compound  symmetry  theory  result
MgZn3S4  P-43m  the RPA on two polymorphs  random phase approximation correction to the energy above the starting structure 0.0 meV atom⁻¹; E_RPA − E_RPA(start) 0.0 meV atom⁻¹
MgGeO3 ilmenite  -  the RPA on two polymorphs  random phase approximation correction to the energy above the starting structure 0.0 meV atom⁻¹; E_RPA − E_RPA(start) 0.0 meV atom⁻¹
monazite-type CaSeO4  P21/c  the RPA on two polymorphs  random phase approximation correction to the energy above the starting structure 0.0 meV atom⁻¹; E_RPA − E_RPA(start) 0.0 meV atom⁻¹; reduction in the energy above the starting structure due to the RPA correction 0.0 meV atom⁻¹
BiGaO3  Pcca  the RPA on two polymorphs  random phase approximation correction to the energy above the starting structure 0.0 meV atom⁻¹; E_RPA − E_RPA(start) 0.0 meV atom⁻¹; reduction in the energy above the starting structure due to the RPA correction 0.0 meV atom⁻¹
KClO3 phase II  R3m  the RPA on two polymorphs  random phase approximation correction to the energy above the starting structure 0.0 meV atom⁻¹; E_RPA − E_RPA(start) 0.0 meV atom⁻¹
α-SbO2  -  the RPA on two polymorphs  random phase approximation correction to the energy above the starting structure 0.0 meV atom⁻¹; E_RPA − E_RPA(start) 0.0 meV atom⁻¹
KCN  Cc  the RPA on two polymorphs  random phase approximation correction to the energy above the starting structure 0.0 meV atom⁻¹; E_RPA − E_RPA(start) 0.0 meV atom⁻¹; reduction in the energy above the starting structure due to the RPA correction 0.0 meV atom⁻¹
monoclinic AgSbS2  C2/c  the RPA on two polymorphs  random phase approximation correction to the energy above the starting structure 0.0 meV atom⁻¹; E_RPA − E_RPA(start) 0.0 meV atom⁻¹
SrO2  Immm  the RPA on two polymorphs  random phase approximation correction to the energy above the starting structure 0.0 meV atom⁻¹; E_RPA − E_RPA(start) 0.0 meV atom⁻¹; reduction in the energy above the starting structure due to the RPA correction 0.0 meV atom⁻¹
HoVO4  I41/amd  the RPA on two polymorphs  random phase approximation correction to the energy above the starting structure 0.0 meV atom⁻¹; E_RPA − E_RPA(start) 0.0 meV atom⁻¹
zircon-type VYO4  -  the RPA on two polymorphs  random phase approximation correction to the energy above the starting structure 0.0 meV atom⁻¹; E_RPA − E_RPA(start) 0.0 meV atom⁻¹
tetragonal zircon VBiO4  -  the RPA on two polymorphs  random phase approximation correction to the energy above the starting structure 0.0 meV atom⁻¹; E_RPA − E_RPA(start) 0.0 meV atom⁻¹; reduction in the energy above the starting structure due to the RPA correction 0.0 meV atom⁻¹